crystal, symmetry, system, method, remark, result
bixbyite indium oxide, "Ia-3, #206", "molybdenum–magnesium defect pair (Mo_In–Mg_In), charge +2, on the In site with 6 O at 2.18 Å and the In site with 6 O at 2.13 to 2.23 Å, atom: Mo with 6 O at 1.82 to 2.16 Å, part of the defect", HSE06 ΔSCF on r2SCAN geometries, "such values missed their lab check, which had only other elements", Mo 3d binding energy minus that of molybdenum substituting for indium in charge state +3 -0.39 eV
monolayer MoS2 capped with amorphous SiO2, -, Mo atom (bonded to 1 F at 2.19 Å and 5 S at 2.37 to 2.38 Å; bonded to the added F; 3.0 Å into the monolayer MoS2 from the other interface) at an S vacancy with added 2 F (charge +2; 1.2 Å into the monolayer MoS2 from the interface) in a stack, r2SCAN ΔSCF on HSE06+D3(BJ) geometries, atoms' shifts narrowly missed their lab check; one small model of the interface, Mo 3d binding energy shift with respect to the same atom without the defect 1.17 eV
monolayer MoS2 capped with amorphous HfO2, -, Mo atom (bonded to 5 S at 2.36 to 2.40 Å and 1 Cl at 2.81 Å; bonded to the added Cl; 3.0 Å into the monolayer MoS2 from the other interface) at Cl on S's site with added H (charge 0; spin moment 2 μB; 0.5 Å into the monolayer MoS2 from the interface) in a stack, HSE06 ΔSCF on HSE06+D3(BJ) geometries, atoms' shifts narrowly missed their lab check; one small model of the interface; the mean of any spin-split line, Mo 3d core-level shift from the average line within undefected single-layer MoS2 -0.79 eV